Calculated properties

Calculations on the (100) surface of Rb4GaI5 [I4] (11.2 Å film) with SG4 yield a calculated band gap Eg of 3.35 eV.